compound, system, method, remark, "specific surface energy (mean of both faces, relative to the equally strained crystal and free H2O at 0 K) [J m-2]", energy relative to the bulk monoclinic (P21/c) phase without strain and free H2O at 0 K [meV per cation], "E_bulk(parent crystal, same strain) − E_bulk(monoclinic P21/c, unstrained) [meV per cation]"
a free-standing (101) film of 8 cation layers cut from polar orthorhombic (Pca21) Hf0.5Zr0.5O2, "polar axis c, Hf and Zr in alternate planes, at -1.5% biaxial strain, with 1 × (OH⁻ added on the positive face and H⁺ added on the negative face) per 36 Å² cell", r²SCAN on r²SCAN+rVV10 geometries, not checked against measurements, 1.2, 414.1, 79.5